crystalline GaP (F-43m) containing 6.25 Ge_P impurities per hundred P sites (1.5×10²¹ cm⁻³), periodically repeated neutral dopants, lattice constants fixed at the undoped r2SCAN values, no SOC by LAK on r2SCAN geometries (remark: not checked against measurements) → depth of the Fermi level below the VBM 0.255 eV, depth of the Fermi level below the CBM 2.239 eV
amorphous HfO2 with 6.7 OH per nm², band of the O-H stretch of weakly hydrogen-bonded OH bonded to two Hf (the higher in wavenumber of 2 such; 2 modes per cell) at the reacting site after the step O-H* + HfCl4 → O-HfCl3* + HCl, 1.2 nm² cell by rev-vdW-DF2 (remark: such values missed their lab check in r2SCAN+rVV10; one small patch, and a learned potential made the glass; the product may have lower forms) → intensity-weighted mean harmonic frequency 3612 cm⁻¹
IrSi (Pnma), Pt migration by the vacancy mechanism, on Ir's site, paired with a vacancy of Ir, axes b < a < c by RPBE on r2SCAN geometries (remark: the same calculation in r2SCAN missed its lab check; an upper bound) → diffusion activation energy at constant vacancy concentration 2.74 eV
the reaction Co(CH2CHCH2)(CO)3* → Co(CO)3* + CH2CHCH2* on Co/Si-terminated CoSi(100) precovered with 6.4 Cl per nm², 1.56 nm² cell by optB88-vdW//rev-vdW-DF2 (remark: the same calculation in rev-vdW-DF2 missed its lab check on clean surfaces' barriers; the surface itself rearranges; the layer rearranges into a higher form than its reference, and a lower one may exist; only an estimate, as no saddle converged) → activation energy (E_a) relative to the adsorbed reactant state 1.66 eV, transition-state energy relative to the gas-phase reactant 0.97 eV, change in apparent activation energy relative to the clean surface, both measured from the gas phase 1.81 eV